Calculated properties

r2SCAN+SOC predicts that the TiTaSi₄ (010) surface [Amm2, No. 38] (d_slab = 3.5 Å) (remark: doubtful: it includes the strain energy of another functional's geometry) has a surface energy γ of 2.10 J/m2.
PBEsol predicts that the MnP-type PtSi (001) surface (d_slab = 9.0 Å) (remark: doubtful: it includes the strain energy of another functional's geometry) has a surface energy γ of 1.74 J/m2.
PET-OMat-S (machine-learned potential) gives the MgFeF₄ (100) surface [Cmmm, No. 65] (d_slab = 13.3 Å) a surface energy γ of 0.56 J/m2.
PBEsol predicts that the MgO (001) surface (d_slab = 8.4 Å) has a surface energy γ of 1.02 J/m2. When it is measured, the surface energy is 1.2 J/m² (rock-salt, (001) face).
WC predicts that the MoNi₄ (110) surface [I4/m, No. 87] (d_slab = 12.2 Å) (remark: doubtful: it includes the strain energy of another functional's geometry) has a surface energy γ of 2.86 J/m2.
optB88-vdW gives the Ta₂O₅ (110) surface [Cmmm, No. 65] (d_slab = 11.1 Å) (remark: doubtful: it includes the strain energy of another functional's geometry) a surface energy γ of 0.83 J/m2.
LDA gives the GeSiN₂O (010) surface [Cc, No. 9] (d_slab = 8.5 Å) (remark: doubtful: it includes the strain energy of another functional's geometry) a surface energy γ of 2.07 J/m2.
RPBE predicts that the AlN (101̄0) surface (d_slab = 8.1 Å) (remark: doubtful: it includes the strain energy of another functional's geometry) has a surface energy γ of 2.02 J/m2.